Simulation summary

r2SCAN+rVV10 predicts that PaBa2Na3S6 (C2/m, #12) has a band centre from the valence band top (filled shells, S 3p) of -1.18 eV.
DFT-r2SCAN predicts that RbHSO4 (P21/c) has a hole mass (along b) of 49 m_e.
r2SCAN+U gives Cu4O10Se3 (P-1, #2) a mean Bader basin volume (Cu) of 10.3 Å³, a mean Bader basin volume (Se) of 17.5 Å³ and a mean Bader basin volume (O) of 13.9 Å³.
DFT-r2SCAN gives NaWO2(PO4) (P21/c) a mean electron effective mass of 8.20 electron masses.
DFT-r2SCAN gives Ce2PoO2 (I4/mmm, #139) an electron density of states mass of 0.99 m_e, an effective density of conduction states at 300 K of 2.5e+19 per cm³, a distance to the next conduction band of its spin of 0.14 eV, a distance to the conduction bottom of the other spin of 0.61 eV, a hole mass of 3.8 m_e and a hole density of states mass of 2.9 m_e.
r2SCAN+rVV10 predicts that C14H20CoCuN4O12 (P-1) has a bulk modulus of 25 GPa.
r2SCAN+rVV10 gives PbRb2P2S6 (R-3m, #166) a nearest neighbours (P–S) of 2.02 Å, a nearest neighbours (Pb–S) of 2.90 Å and a nearest neighbours (Rb–S) of 3.52 Å.
r2SCAN+rVV10 predicts that C11H16N2O2SiW (P-1, #2) has a mean Bader basin volume (N) of 14.0 Å³, a mean Bader basin volume (H) of 6.9 Å³, a mean Bader basin volume (W) of 15.3 Å³, a mean Bader basin volume (Si) of 4.6 Å³, a mean Bader basin volume (C) of 12.4 Å³ and a mean Bader basin volume (O) of 18.7 Å³.